Simulation summary

DFT (LDA) predicts that tetragonal CuTa2Zr2 in I4/mmm has a mean density of states in a window of roughly ±0.2 eV centred on E_F of 1.148 states/eV per atom.

DFT-HSE06 gives KSrBi in F-43m a calculated E_gap of 1.29 eV.

MACE-MPA-0 (machine-learned potential) predicts that Pb4ZnS3Se2 in R3m (remark: without LO-TO splitting) has an ω_max(Γ) of 249 1/cm.

SevenNet-l3i5 (machine-learned potential) predicts that rhombohedral Ag2Cl6NaY in R-3 has an atomic volume of 27.5 Å³ per atom.

PET-OMat-S (machine-learned potential) gives MnFe in Cmmm (remark: without LO-TO splitting) an ω_max(Γ) of 272 1/cm.

DFT (LDA) gives trigonal AlIn5P6 in P3m1 an E_form of -0.27 eV atom⁻¹.

r2SCAN0 gives Sr6SnSiNF in F-43m a calculated E_g (direct) of 1.141 eV.

r2SCAN0+SOC predicts that rhombohedral As3Ga7Sb4 in R3m (using the In7As3Sb4 cell parameters) (remark: doubtful: the k-mesh, or the interpolation on it, may be too coarse) has a calculated E_gap of 0.38 eV.

r2SCAN+rVV10 gives trigonal Bi4GeSTe6 in P-3m1 an E_form of -0.26 eV atom⁻¹.

rVV10 gives triclinic F2O2Pd in P-1 a Hill shear modulus of 16.92 GPa, a modulus of elasticity (Hill average) of 43.51 GPa and a Poisson's ratio ν_H in the Hill approximation of 0.286.

DFT-PBEsol gives Y4SbAs3 in Pm-3m a bulk modulus of 78 GPa.

optB88-vdW gives aluminum nitride (AlN) (+2.25% shear, axes [0001] and [11-20]) a calculated E_g (direct) of 4.290 eV. Experiment gives unstrained AlN (wurtzite, P63mc) a band gap of 6.02 eV (298 K).

WC predicts that trigonal BiGaO6W in P312 has a calculated E_g (direct) of 1.758 eV.

r2SCAN+rVV10 gives Pt2Mo-type MoNi2 ((001) biaxial strain, ε = -1.5%) a mean density of states in a window of roughly ±0.2 eV centred on E_F of 0.653 states/eV per atom, an average v_F of 4.009 10⁵ m/s, a strain energy of 8.044 meV atom⁻¹ and a mean biaxial stress (tension positive) of -7.342 GPa.

DFT-HSE06 predicts that D022 Ni3Ta in I4/mmm ((001) biaxial strain, ε = -3.6%) has a softest optical mode frequency at q = 0 (negative if unstable) of 151.8 1/cm.

PET-OMAD-S+D3(BJ) (machine-learned potential) predicts that monoclinic Br6F3Lu2Y in C2/m has a softest optical mode frequency at q = 0 (negative if unstable) of 32.87 1/cm.

DFT-PBEsol gives orthorhombic tantalum pentoxide (Ta2O5) in Pmmn a Tr(κ_L)/3 at 300 K of 11.74 W m⁻¹ K⁻¹ and a mean phonon thermal conductivity κ_ph at 300 K, excluding phonon-isotope scattering of 11.74 W m⁻¹ K⁻¹. In the lab, Ta2O5 (phase not stated) shows a thermal conductivity of 0.12 W/(m K) (cross-plane, 0.5-2.0 um sputtered film on silicon).

AM05 predicts that InAl3PSb3 in R3m (-3% uniaxial strain along [11-20]) has a calculated E_g (direct) of 0.157 eV.

MS-B86bl gives trigonal N3Y2Zr in P-3m1 (under 4 GPa pressure) an atomic volume of 13.4 Å³ per atom.

DFT-PBEsol predicts that hexagonal CsLaS2 in P63/mmc (using the CsTbS2 cell parameters) has a softest optical mode frequency at q = 0 (negative if unstable) of 45.28 1/cm.

DFT-r2SCAN predicts that monoclinic GeI2SSr4 in P2/m has a crystal density of 4.130 g cm⁻³, a mean NN distance of 3.160 angstrom, a lattice parameter a of 7.847 angstrom, a b-axis length of 4.603 angstrom, a c lattice constant of 8.331 angstrom and a lattice parameter β (conventional cell) of 108.7 degrees.

r2SCAN0 predicts that monoclinic Cd2SeTe3Zn2 in C2 has a calculated E_gap of 2.57 eV.

DFT (LDA) predicts that ZnIn2SnP4 in I-42m (remark: without LO-TO splitting) has an ω_max(Γ) of 360 1/cm.

SevenNet-0 (machine-learned potential) predicts that cubic RhTeY in F-43m has a polycrystalline P-wave velocity of 4.345 km/s, a polycrystalline shear wave velocity of 1.816 km/s and an elastic-constant Debye temperature T_D of 213.8 K.

DFT-HSE06 predicts that tetragonal AlCoPtTi in I-4m2 has an E_form of -0.79 eV atom⁻¹.

DFT-r2SCAN predicts that tetragonal P2SiSr in I-42d has an average electronic part of the relative permittivity of 8.498 and a direction-averaged n(0) of 2.915.

HSE06+BSE gives K2MgH3F in Immm (+2% biaxial strain in the (001) plane, other dimensions held) a binding energy of the lowest Q = 0 exciton of 0.879 eV, an excitation energy of the lowest-lying bright excitonic state of 4.056 eV and a 589 nm refractive index with excitonic contributions included of 1.878.

PET-OMAD-S (machine-learned potential) predicts that tetragonal VW7 in P4/mmm has an elastic tensor component C44 of 115.5 GPa, a Poisson's ratio ν_H in the Hill approximation of 0.322, a polycrystalline P-wave velocity of 4.890 km/s, a polycrystalline shear wave velocity of 2.503 km/s and an elastic-constant Debye temperature T_D of 335.7 K.

DFT-PBEsol predicts that YAlF6 in Fm-3m has a softest optical mode frequency at q = 0 (negative if unstable) of 16.11 1/cm, an average electronic part of the relative permittivity of 1.975, a direction-averaged n(0) of 1.405 and a birefringence (n_e − n_o) of 0.000.

DFT-HSE06 gives cubic CoCuZnZr in F-43m an elastic tensor component C44 of 84.36 GPa, a maximum site-projected spin moment of 1.905 Bohr magnetons, a Poisson's ratio ν_H in the Hill approximation of 0.286, a polycrystalline P-wave velocity of 5.154 km/s, a polycrystalline shear wave velocity of 2.819 km/s and an elastic-constant Debye temperature T_D of 379.4 K.

DFT-PBEsol gives δ′-niobium nitride (under uniaxial strain of +0.75% in the [1-100] direction) (remark: without LO-TO splitting) an ω_max(Γ) of 658 1/cm.

r2SCAN+SOC gives tetragonal Ag2SiSn in P4/mmm (remark: doubtful) an average v_F of 11.53 10⁵ m/s.